Q: What does LDA give for Sc2S2Se in I-4m2 (remark: doubtful: the gap is so narrow that the bands may be inverted)?
A: The hole eff. mass (directional harmonic avg.) is 1.119 m₀.

Q: What does PBEsol give for ScCu2GaO4 in P-3m1 (-1.5% biaxial strain in the (0001) plane) (remark: doubtful)?
A: The hole eff. mass (directional harmonic avg.) is 1.192 m₀.

Task: estimate the RPBE result for chalcopyrite zinc silicon diphosphide in I$\bar{4}$2d (lattice fixed to that of ZnGeP$_{2}$).
Answer: hole eff. mass (directional harmonic avg.) 0.272 m₀
Experimentally, unstrained ZnSiP2 (I-42d) has a hole mass of 0.4 m_e (300 K, Hall effect).

Q: What does PBE give for PbAs$_{2}$Ta$_{2}$O$_{9}$ in I4/mmm?
A: The hole eff. mass (directional harmonic avg.) is 1.669 m₀.

Task: estimate the GLLB-SC result for Al$_{3}$InP$_{4}$ (aluminum indium phosphide) in P$\bar{4}$3m (biaxially strained by +1% in the (001) plane).
Answer: hole eff. mass (directional harmonic avg.) 0.386 m₀

Q: What does PBEsol+D3(BJ) give for CuAu-ordered InGaP2 in P-4m2 (on the lattice of InAlP2)?
A: The hole eff. mass (directional harmonic avg.) is 0.140 m₀.

Task: estimate the WC result for Hf$_{2}$ZrTiO$_{8}$ (hafnium zirconium titanium oxide) in P2/m (uniaxially strained by +0.5% along [001]).
Answer: hole eff. mass (directional harmonic avg.) 1.930 m₀

Task: estimate the revTPSS result for SnPb4SeTe4 in R3m (remark: doubtful).
Answer: hole eff. mass (directional harmonic avg.) 0.124 m₀

Q: What does LDA give for AlBNAs in P$\bar{6}$m2 (+1% biaxial strain parallel to (0001), zero out-of-plane strain) (remark: doubtful)?
A: The hole eff. mass (directional harmonic avg.) is 0.223 m₀.

Q: What does r2SCAN give for a two-dimensional (2D) nanosheet of ZrPtS$_{2}$Se$_{2}$ (in-plane ε$_{xx}$ = ε$_{yy}$ = +0.8%)?
A: The hole eff. mass (directional harmonic avg.) is 0.744 m₀.

Q: What does LDA give for Rb$_{3}$Sb (trirubidium antimonide) in Fm$\bar{3}$m (pressurized to 2 GPa)?
A: The hole eff. mass (directional harmonic avg.) is 0.668 m₀.

Task: estimate the PBE+D3(BJ) result for a two-dimensional (2D) nanosheet of Sb$_{2}$OTe$_{2}$ (in-plane ε$_{xx}$ = ε$_{yy}$ = +1.5%).
Answer: hole eff. mass (directional harmonic avg.) 0.486 m₀

Q: What does SCAN give for Zn2InAl3O8 in R-3m?
A: The hole eff. mass (directional harmonic avg.) is 1.759 m₀.

Task: estimate the r²SCAN+rVV10 result for Sc2Ge2S5 in P-3m1.
Answer: hole eff. mass (directional harmonic avg.) 0.404 m₀

Task: estimate the LAK result for InAlO$_{3}$ (indium aluminum oxide) in R3c.
Answer: hole eff. mass (directional harmonic avg.) 2.829 m₀

Q: What does LDA give for GeSi$_{4}$C$_{5}$ in I$\bar{4}$m2 (biaxially strained by +2.4% in the (001) plane) (remark: doubtful)?
A: The hole eff. mass (directional harmonic avg.) is 0.569 m₀.

Q: What does revPBE give for TiSiO$_{4}$ (titanium orthosilicate) in Cmmm?
A: The hole eff. mass (directional harmonic avg.) is 1.844 m₀.

Q: What does PBEsol give for Zn3CdTe4 in P63mc?
A: The hole eff. mass (directional harmonic avg.) is 0.206 m₀.

Task: estimate the PBE result for W$_{2}$MoO$_{9}$ (tungsten molybdenum oxide) in P$\bar{3}$m1 (remark: doubtful: the gap is so narrow that the bands may be inverted).
Answer: hole eff. mass (directional harmonic avg.) 1.683 m₀

Q: What does r2SCAN give for YAl$_{3}$O$_{6}$ (yttrium aluminum oxide) in R3 (remark: doubtful)?
A: The hole eff. mass (directional harmonic avg.) is 1.103 m₀.

Q: What does PBEsol give for GeSi$_{9}$ in Cm (pressurized to 1.5 GPa)?
A: The hole eff. mass (directional harmonic avg.) is 0.210 m₀.

Task: estimate the WC result for GeHfO$_{4}$ in Cmmm.
Answer: hole eff. mass (directional harmonic avg.) 1.681 m₀

Task: estimate the PBE+D3(BJ) result for LiH2AlCO5 in Imma (remark: doubtful).
Answer: hole eff. mass (directional harmonic avg.) 3.616 m₀

Q: What does rVV10 give for GaB$_{3}$N$_{2}$P$_{2}$ in Pmm2 (pressurized to 4 GPa)?
A: The hole eff. mass (directional harmonic avg.) is 0.344 m₀.

Task: estimate the PBEsol result for Y2ScIn3N6 in C2 (remark: doubtful).
Answer: hole eff. mass (directional harmonic avg.) 0.529 m₀

Q: What does PBE give for GeSi$_{2}$O$_{6}$ in C2 (biaxially strained by +1% in the (001) plane) (remark: doubtful)?
A: The hole eff. mass (directional harmonic avg.) is 3.506 m₀.

Task: estimate the PBE result for ScGaAlN3 in I4mm.
Answer: hole eff. mass (directional harmonic avg.) 0.327 m₀

Q: What does LAK give for the rubidium cesium scandium fluoride Rb2CsScF6 in No. 87 (under biaxial strain of -2.4% in the (110) plane) (remark: doubtful)?
A: The hole eff. mass (directional harmonic avg.) is 3.538 m₀.

Task: estimate the PBEsol result for GaAlAs$_{2}$ (gallium aluminum arsenide) in P3m1.
Answer: hole eff. mass (directional harmonic avg.) 0.172 m₀

Q: What does LDA give for Pb$_{3}$ZrTi$_{2}$O$_{9}$ (lead zirconium titanium oxide) in P4mm (uniaxially strained by -0.5% along [001])?
A: The hole eff. mass (directional harmonic avg.) is 0.481 m₀.

Task: estimate the PBE result for KNaAgI3 in Pmm2.
Answer: hole eff. mass (directional harmonic avg.) 1.371 m₀

Q: What does PBEsol give for hexagonal dilithium peroxide in P6$_{3}$/mmc (uniaxially strained by -0.5% along [11$\bar{2}$0]) (remark: doubtful)?
A: The hole eff. mass (directional harmonic avg.) is 2.642 m₀.